Calculations on P63mc AlN(11-20) on Fd-3m Si(110) with r2SCAN+rVV10 (remark: this method missed its lab check) yield a band offset VBM(AlN) − VBM(Si) of -2.42 eV and a band offset CBM(AlN) − CBM(Si) of 1.76 eV. In experiments on the interface of Si with AlN, the valence band offset is 2.8 eV (in size, film, XPS) and the conduction band offset is 2.3 eV (AlN's edge is the higher, film, evaluated from XPS band alignment).
Calculations on the C-type Pr2O3 (110)/SiC2N4 (110) heterojunction with r2SCAN+rVV10 with HSE06 band edges (remark: 4f levels left out) yield a band offset VBM(Pr2O3) − VBM(SiC2N4) of 1.03 eV and a band offset CBM(Pr2O3) − CBM(SiC2N4) of 0.52 eV.
With r2SCAN+rVV10, we obtain for the AlGaAs2 (112) [zincblende (110)]/Si (110) heterojunction, fit 3 (remark: not checked against measurements) a band offset VBM(AlGaAs2) − VBM(Si) of -0.18 eV and a band offset CBM(AlGaAs2) − CBM(Si) of 0.44 eV.
With r2SCAN+rVV10 with HSE06 band edges, we obtain for the PbF2 (111)/DyCl3 (010) heterojunction (remark: 4f levels left out) a band offset VBM(PbF2) − VBM(DyCl3) of 0.34 eV.
With r2SCAN+rVV10 with HSE06 band edges, we obtain for the CeO2 (111)/rhombohedral MoS2 (0001) heterojunction a band offset VBM(CeO2) − VBM(MoS2) of -1.79 eV and a band offset CBM(CeO2) − CBM(MoS2) of 0.28 eV.
With r2SCAN+rVV10 with HSE06 band edges, we obtain for the InGaP2 (100) [zincblende (110)]/CdSnP2 (110) heterojunction (remark: not checked against measurements) a band offset VBM(InGaP2) − VBM(CdSnP2) of -0.04 eV and a band offset CBM(InGaP2) − CBM(CdSnP2) of 0.54 eV.
With r2SCAN+rVV10 with HSE06 band edges, we obtain for P-31m PbSb2O6(10-12) on Ibam SiS2(110) a band offset VBM(PbSb2O6) − VBM(SiS2) of 0.48 eV and a band offset CBM(PbSb2O6) − CBM(SiS2) of -0.18 eV.
With r2SCAN+rVV10 with HSE06 band edges, we obtain for the MnTe (10-10)/ZrSiO4 (100) heterojunction a band offset VBM(MnTe) − VBM(ZrSiO4) of 4.37 eV and a band offset CBM(MnTe) − CBM(ZrSiO4) of -1.05 eV.
Calculations on the BeTe (110)/Ge (110) heterojunction with r2SCAN+rVV10 yield a band offset VBM(BeTe) − VBM(Ge) of -0.91 eV.
With r2SCAN+rVV10 with HSE06 band edges, we obtain for Ia-3 Sc2O3(100) on Cmcm SnSe(010) a band offset VBM(Sc2O3) − VBM(SnSe) of -3.37 eV and a band offset CBM(Sc2O3) − CBM(SnSe) of 1.82 eV.
With r2SCAN+rVV10 with HSE06 band edges, we obtain for the Nb2O5 (001)/ScF3 (110) heterojunction a band offset VBM(Nb2O5) − VBM(ScF3) of 2.19 eV and a band offset CBM(Nb2O5) − CBM(ScF3) of -2.50 eV.
With r2SCAN+rVV10 with HSE06 band edges, we obtain for the InAs (100)/SrS2 (001) heterojunction a band offset VBM(InAs) − VBM(SrS2) of 0.28 eV and a band offset CBM(InAs) − CBM(SrS2) of -1.80 eV.
Calculations on the CuCl (100)/BaO2 (001) heterojunction with r2SCAN+rVV10 with HSE06 band edges yield a band offset VBM(CuCl) − VBM(BaO2) of 0.94 eV and a band offset CBM(CuCl) − CBM(BaO2) of -0.55 eV.
With r2SCAN+rVV10 with HSE06 band edges, we obtain for P43212 Cu2S(100) on F-43m InSb(110) a band offset VBM(Cu2S) − VBM(InSb) of -0.65 eV.
With r2SCAN+rVV10 with HSE06 band edges, we obtain for the Ge (110)/AlGaAs2 (112) [zincblende (110)] heterojunction, fit 2 (remark: not checked against measurements) a band offset VBM(Ge) − VBM(AlGaAs2) of 0.93 eV and a band offset CBM(Ge) − CBM(AlGaAs2) of -0.15 eV.
With r2SCAN+rVV10 with HSE06 band edges, we obtain for the Ba3P2O8 (0001)/SnO2 (101) heterojunction a band offset VBM(Ba3P2O8) − VBM(SnO2) of 2.13 eV and a band offset CBM(Ba3P2O8) − CBM(SnO2) of 6.34 eV.